Compound & Space group & System & Method & e²qQ/h of ⁷³Ge [MHz] & Local spin population from Voronoi analysis [electrons] \\
\hline
rutile GeO2 & P42/mnm & Mo on Ge's site, charge 0, spin 1, about D2h symmetry, nucleus: Ge with 6 O at 1.88 to 1.90 Å, 3.45 Å from the atom with the most spin, mean of 4 alike & r2SCAN on HSE06 geometries & 13.0 & 0.005 \\